Q: What does BEEF-vdW give for the (100) monoclinic HfAu5 surface [C2/m] (8.8 Å film)?
A: The work function Φ is 5.08 eV.

Task: estimate the HSE06 hybrid DFT result for a slab cut parallel to the (110) plane of Y2CuGa (about 7 Å thick, with In for the outermost Ga).
Answer: work function Φ 3.89 eV

Q: What does HSE06 hybrid DFT give for the (100) tetragonal CaAu4Cd2 surface [I4/mmm] (10.6 Å film)?
A: The work function Φ is 4.47 eV.

Task: estimate the GAM result for the (11-20) hexagonal V4AuCuC2 surface [P-6m2] (7.2 Å film).
Answer: work function Φ 3.91 eV

Task: estimate the r²SCAN+rVV10 result for the (001) orthorhombic LaNiAu2 surface [Cmcm] (15.0 Å film).
Answer: work function Φ 4.41 eV

Task: estimate the DFT-LDA result for a two-dimensional structure of monoclinic WMo2SnS8 [Pm] (2 layers).
Answer: work function Φ 5.92 eV

Q: What does HSE12 give for the (10-10) hexagonal TiTaAl surface [P6_3/mmc] (11.8 Å film)?
A: The work function Φ is 3.93 eV.

Task: estimate the PBEsol+D3(BJ) result for the (100) surface of AgZnGa [I4mm] (12.1 Å film).
Answer: work function Φ 4.16 eV